EuGe2-type CaSi2 in P-3m1, (11-20) surface, 7.7 Å film by DFT-PBE → DOS within ~0.2 eV of EF 0.358 states/eV per atom